According to r2SCAN-D4//ωB97X-D3(BJ), the electron-induced heterolysis SiH2(OH)2 → SiH2(OH)⁺ + OH⁻ in the gas phase (remark: not checked against measurements) has a minimum energy thermochemically required for the reaction at 0 K of 11.21 eV.